Crystal  Space group  Case  Method  Remark  Result
Pt7Pd2  P-31m  -  PET-OMat-S (machine-learned potential)  -  heat of formation -0.02 eV/atom
tungsten diboride (WB2)  R-3m  (11-20) surface, t_film = 9.0 Å  r2SCAN+SOC  doubtful: it includes the strain energy of another functional's geometry  specific surface energy 3.02 J/m^2